r2SCAN shifted to the HSE06 gap+SOC run on BaAt₂·2H₂O [No. 15] finished: long-wavelength index of refraction = 2.04, electronic part of the relative permittivity (εel) = 4.14, refractive index at 589 nm = 2.14, Δn (long-wavelength limit) = 0.036, optical anisotropy Δn (589 nm) = 0.022, Abbe number = 12
r2SCAN+U shifted to the HSE06 gap run on Mo₂BiF₁₁ [No. 72] finished: long-wavelength index of refraction = 1.72, electronic part of the relative permittivity (εel) = 2.96, refractive index at 589 nm = 1.75, Δn (long-wavelength limit) = 0.019, optical anisotropy Δn (589 nm) = 0.021, Abbe number = 27
r2SCAN shifted to the HSE06 gap run on Be₂K₂Si₆O₁₅ [No. 36] finished: long-wavelength index of refraction = 1.52, electronic part of the relative permittivity (εel) = 2.30, refractive index at 589 nm = 1.52, Δn (long-wavelength limit) = 0.002, optical anisotropy Δn (589 nm) = 0.003, Abbe number = 86
r2SCAN+rVV10 shifted to the HSE06 gap run on C₁₄H₁₈BrF₂NO₃ [No. 4] finished: long-wavelength index of refraction = 1.63, electronic part of the relative permittivity (εel) = 2.65, refractive index at 589 nm = 1.65, Δn (long-wavelength limit) = 0.158, optical anisotropy Δn (589 nm) = 0.175, Abbe number = 36
r2SCAN+rVV10 shifted to the HSE06 gap run on AgCeKS₃ [No. 63] finished: long-wavelength index of refraction = 2.50, electronic part of the relative permittivity (εel) = 6.26, refractive index at 589 nm = 3.08, Δn (long-wavelength limit) = 0.329, optical anisotropy Δn (589 nm) = 0.921, energy at which direct absorption first reaches 1 per micrometre = 2.13 eV
r2SCAN shifted to the HSE06 gap run on HfAgGe₂O₇ [No. 5] finished: long-wavelength index of refraction = 2.05, electronic part of the relative permittivity (εel) = 4.20, refractive index at 589 nm = 2.59, Δn (long-wavelength limit) = 0.245, optical anisotropy Δn (589 nm) = 0.602, energy at which direct absorption first reaches 1 per micrometre = 2.21 eV
r2SCAN+rVV10 shifted to the HSE06 gap run on InTeF [No. 11] finished: long-wavelength index of refraction = 2.60, electronic part of the relative permittivity (εel) = 6.75, refractive index at 589 nm = 3.00, Δn (long-wavelength limit) = 0.530, optical anisotropy Δn (589 nm) = 0.967, energy at which direct absorption first reaches 1 per micrometre = 1.88 eV
r2SCAN+rVV10 shifted to the HSE06 gap run on TaBaRbO₄ [No. 11] finished: long-wavelength index of refraction = 1.63, electronic part of the relative permittivity (εel) = 2.65, refractive index at 589 nm = 1.65, Δn (long-wavelength limit) = 0.041, optical anisotropy Δn (589 nm) = 0.044, Abbe number = 45